Calculated properties

HSE06 predicts that HfV2MoO6 (R3) has a sizes of the largest moments within atomic spheres (V) of 2.11 μB and a sizes of the largest moments within atomic spheres (Mo) of 1.67 μB.